{"formula": "stack of bcc molybdenum (001) topped by hcp ruthenium (10-10)", "case": "stacking from bottom to top, 7:6 coincidence cell, strain ≤ 1.5%, close-packed rows rotated by 11° from one crystal to the next", "xc": "DFT-r2SCAN", "remark": "an idealized interface; a lower structure may exist", "σ_Bader(Mo, bottom) [e/nm²]": 5.1, "Bader charge transfer per unit area, top Ru (positive when this Ru donates electrons) [e/nm²]": -5.1}
{"formula": "beta-gallium(III) oxide", "sg": "#12", "case": "Mn_Ga center, Ga site, CN = 6 (O), d_avg = 2.00 Å, M = 3 μB (q = +1), 4 μB (q = 0)", "xc": "DD-r2SCAN", "remark": "such values missed their lab check", "vertical emission energy for radiative electron capture at charge state +1 [eV]": 1.64, "vertical optical transition energy for electron ionization at q = 0 [eV]": 4.33}